## ordered Mg0.5Cd0.5Se (#115), +1.5% (100) biaxial strain
DFT (PBEsol) results
remark: doubtful
ε_s: 9

## B3As2Sb (I-4m2), +1% biaxial strain in the (001) plane
OFR2 results
energy relative to the unstrained structure: 2.358 meV atom⁻¹
average in-plane stress (tensile positive): 2.540 GPa

## Ga3AlP2As2 (#160), +1% (11-20) biaxial strain
DD-r2SCANH results
calculated E_g (direct): 1.995 eV

## Al3Ga2N4P (Imm2)
PET-OMat-S (machine-learned potential) results
V/N: 13 Å³/atom